crystal; space group; system; method; resistivity at 300 K [μΩ cm]
CaNiGa6; P4/mmm; -; PBEsol; 14
YAl; Pm-3m; -; PBEsol; 21
Sc2HfAg; P4/mmm; -; PBEsol; 31
scandium monoantimonide (ScSb); P6_3/mmc, No. 194; P = 0.5 GPa; r²SCAN; 22
SnGaCa2; Amm2, No. 38; -; PBEsol; 41
Pd2PtTi; Cmcm, No. 63; -; PBEsol; 27
Al7Pt; Fm-3m, No. 225; -; r²SCAN; 10
AuLaSi; I-4m2, No. 119; -; PBEsol; 83